The reaction O-H* + ZrCl4 → O-ZrCl3* + HCl at a full inhibitor layer of (dimethylamino)trimethylsilane (bound by SiMe3(NMe2) + H* → SiC3H9* + C2H7N; 2.8 per nm²), less one molecule per cell, on amorphous SiO2 with 4.1 OH per nm² (1.45 nm² cell) was studied in r²SCAN+rVV10 (remark: one patch of a glass that a learned potential made; the slab has a lower form), where its reacting H-Cl distance at the transition state equals 1.45 angstrom, its reacting Zr-O distance at the transition state equals 2.14 angstrom, its reacting O-H distance at the transition state equals 1.37 angstrom and its reacting Zr-Cl distance at the transition state equals 2.78 angstrom.